compound & symmetry & theory & lowest direct band-to-band transition energy minus band gap in DD-r2SCANH [eV] \\
\hline
LiBa2ReN4 & P21/m & DD-r2SCANH with spin-orbit coupling & 0.00 \\
ordered MgGe$_{0.5}$Si$_{0.5}$N$_2$ & #31 & DD-r2SCANH with spin-orbit coupling & 0.00 \\
WTe$_4$O$_5$F$_{20}$ & #2 & DD-r2SCANH with spin-orbit coupling & 0.00 \\
Zn(NO3)2·2H2O & P21/c & DD-r2SCANH with spin-orbit coupling & 0.04 \\